Calculated properties

| crystal | symmetry | system | functional | remark | W_sep(with Si) − W_sep(pure) per Si atom for rigid cleavage [eV] | maximum traction under rigid separation [GPa] | peak traction change Δσ_max/σ_max,0 relative to the pure crystal [%] |
|---|---|---|---|---|---|---|---|
| MoSi2 | I4/mmm | cleavage through a sheet of Si on Mo sites in the (001) plane, C11b structure, 2.44 Si per nm² or 1 per 4 primitive cells of the plane, neutral cell, cut between atomic planes 1.33 Å apart, with Si outermost on both sides | r2SCAN | not checked against measurements | -2.49 | 28.7 | -18.9 |